Calculations on the (010) surface plane of ordered In0.5Ga0.5S (P21/m, monoclinic) (t_film = 5.5 Å) with GGA-PBEsol yield a surface energy of 0.33 J/m².